With HSE06+D3, we obtain for orthorhombic Rb<sub>2</sub>AgVS<sub>4</sub> (rubidium silver vanadium sulfide) [Fddd, no. 70] a formation energy of -1.05 eV per atom. Calculations on monoclinic intermetallic WAl<sub>4</sub> [Cm, no. 8] with HSE06+D3 yield a volume of 15.2 Å³ per atom.